First-principles data

[r2SCAN] amorphous Ga-Zn-O with Ga:Zn = 2:1, Ga atom (with a share of the trapped electrons; neighbours O at 1.90, 1.90, 2.23 and 2.30 Å; nearest metal Ga at 2.62 Å; 1.48 Å from the defect) at an O vacancy (charge 0; the missing O was bonded to 2 Ga and 1 Zn; nearest metals Ga at 1.5 Å, Ga at 1.5 Å, Zn at 2.3 Å, Ga at 2.9 Å and Ga at 3.3 Å) (remark: such values missed their lab check; a learned potential made the glass; the sign means little, as η is near 1): quadrupole coupling C_Q of ⁷¹Ga = 25.6 MHz, field-gradient asymmetry η = 0.87